Calculated properties

crystal  space group  system  measured  theory  result
Na4MgCdCl8  P2/m  -  -  PW91  calculated energy band gap 4.1 eV
Cd4TeSSe2  Pm  -  -  GGA-PBEsol  E_mix (ref. Cd2SSe and Cd2TeSe, both R3m) 9.718 meV/atom
TiNa4P2O9  Cmme  Mg_Na defect (site 1 of 3), site fraction 1/8  -  GGA-PBEsol  calculated maximum gap around the Fermi energy 3.573 eV; calculated E_LUMO − E_HOMO 0.000 eV
8H-ZnS  P6_3mc  -  band gap = 3.83 eV (8H)  revPBE  calculated maximum gap around the Fermi energy 2.140 eV; calculated E_LUMO − E_HOMO 2.140 eV